Computed values

[r2SCAN meta-GGA] ZrAl3ZnN5 [R3m, No. 160]: ΔEf = -1.4 eV per atom
[r²SCAN+rVV10] Ba4Ni3C18 [P-3m1]: ΔEf = -0.1 eV per atom
[r²SCAN+rVV10] Ga4B9N9S4 [R-3m, No. 166]: ΔEf = -1.2 eV per atom
[r2SCAN meta-GGA] K2CoC2O6 [R-3m, No. 166]: ΔEf = -1.7 eV per atom
[r2SCAN meta-GGA] Ba2SrV2O8 [P21/m]: ΔEf = -3.1 eV per atom
[r²SCAN+rVV10] Sn2La4BrCl3 [P-3m1, No. 164]: ΔEf = -1.9 eV per atom
[DFT-LDA] Bi4Cd2Sr2Na [C2/m, No. 12]: ΔEf = -0.5 eV per atom
[r²SCAN+rVV10] RhTe4 [P21/c, No. 14]: ΔEf = -0.3 eV per atom
[r2SCAN meta-GGA] PdRhMnLu [F-43m, No. 216]: ΔEf = -0.7 eV per atom
[r2SCAN meta-GGA] AlInK2Se4 [I-4, No. 82]: ΔEf = -1.2 eV per atom
[DFT (PBE)] Co2CrB4 [Immm, No. 71]: ΔEf = -0.4 eV per atom
[r2SCAN meta-GGA] Na4SiO4 [Cmcm]: ΔEf = -2.2 eV per atom [experiment: Na4SiO4 (monoclinic): formation enthalpy = -2101.2 kJ/mol (298 K)]